With r2SCAN+rVV10, we obtain for cubic CoIn4 [#229] a magnetic moment of 0.3 μB/atom.
With r2SCAN, we obtain for orthorhombic FeCoSi [#62] a largest atomic moment of 2.60 μB, a magnetisation of 1.20 T, a size of the spin polarisation at Fermi level of 46 % and a lead of parallel spins over the best other order of 41 meV per magnetic atom.
With r2SCAN, we obtain for cubic La3BiO6 [#206] a formation energy of -3.1 eV/atom.
Calculations on triclinic Ta2Sb4O11 [#2] with G0W0 with spin-orbit coupling yield a calculated band gap of 4.3 eV.
Calculations on monoclinic Ge3Se4 [#12] with r2SCAN yield a volume of 23 Å³/atom.
With HSE06, we obtain for zinc-blende InP [F-43m] a calculated band gap of 1.4 eV. Measurements on it find a band gap of 1.35 eV (cubic (-43m)).
Calculations on Cu2ZnGeTe4 [I-4] (temperature: 300, mass of: Ge, mass: 28.1) with Boltzmann equation in r2SCAN+rVV10, with Ge's mass set to 28.1 (remark: without scattering by electrons) yield a mean lattice thermal conductivity at 300 K by the Boltzmann equation in r2SCAN, with one element's mass changed of 9.86 W/(m K), a lattice thermal conductivity in its best direction at 300 K by the Boltzmann equation in r2SCAN, with one element's mass changed of 10.08 W/(m K), a lattice thermal conductivity in its worst direction at 300 K by the Boltzmann equation in r2SCAN, with one element's mass changed of 9.41 W/(m K), a ratio of the best direction's lattice thermal conductivity to the worst's at 300 K by the Boltzmann equation in r2SCAN, with one element's mass changed of 1.07, a mean lattice thermal conductivity with one isotope of each element at 300 K by the Boltzmann equation in r2SCAN, with one element's mass changed of 10.12 W/(m K) and a lattice thermal conductivity along a at 300 K by the Boltzmann equation in r2SCAN, with one element's mass changed of 10.08 W/(m K).
With r2SCAN, we obtain for trigonal ScTa2O6 [#150] a magnetic moment of 0.1 μB/atom.
Calculations on the (11-1) face of monoclinic Na5Pd2Tl5 [#12] with r2SCAN yield a surface energy of 0.2 J/m2.
With r2SCAN, we obtain for lead-tin yellow type I (Pb2SnO4) [#135] a static dielectric constant of 13.
Calculations on 6H hexagonal perovskite Ba3Cr2MoO9 with r2SCAN yield a volume of 13 Å³/atom.
Calculations on monoclinic La3SbO3 [#12] with r2SCAN with the gap of HSE06, with independent particles yield a highest principal long-wave refractive index of 3.04 and an energy of the single oscillator that stands for its dispersion of 2.8 eV.